Calculated properties

Compound, Symmetry, Method, Volume [Å³ per atom]
In2CuPtLa, P4/nmm, r²SCAN, 22.2